DFT results

Compound & Space group & System & Functional & Remark & Result \\
\hline
triclinic ordered ZnAs₁.₂₅P₀.₇₅ & No. 1 & - & mBJ & - & onset of the high-absorption region (α ≥ 10/μm) 2.418 eV; R at 589 nm 31.42 %; real part of the complex refractive index at 589 nm 3.551; k at 589 nm 0.044; real part of the complex refractive index at 193 nm 1.875; k at 193 nm 2.542 \\
trigonal PtAgBi₂ & No. 164 & (10-10) surface, 7.7 Å thick film & optB88-vdW & doubtful: it includes the strain energy of another functional's geometry & γ_surf 0.66 J/m^2 \\